{"formula": "CoNiSi4", "sg": "C2/m", "xc": "DFT (PBE)", "a [angstrom]": 6.588, "unit-cell parameter b [angstrom]": 3.803, "c [angstrom]": 12.66}
{"formula": "MoSTe", "sg": "R3m", "xc": "PBE+D3(BJ)", "a [angstrom]": 3.320, "c [angstrom]": 18.90, "mass density [g/cm^3]": 7.059, "nearest-neighbor distance averaged over all atoms [angstrom]": 2.513, "mean interlayer d-spacing [angstrom]": 6.299}
{"formula": "FeNiI4", "case": "2D form", "xc": "DFT (PBEsol)", "a [angstrom]": 3.860, "unit-cell parameter b [angstrom]": 13.38, "vertical distance between the top and bottom atoms [angstrom]": 3.502}
{"formula": "ordered W0.5Mo0.5Te2", "sg": "P-6m2", "case": "Nb on the Mo site, 1-in-4 replacement", "xc": "PBE+D3(BJ)", "a [angstrom]": 3.519, "c [angstrom]": 13.38, "⟨d⟩ from the doped site to its 6 NNs [angstrom]": 2.745, "relative change in volume per atom [%]": -0.481}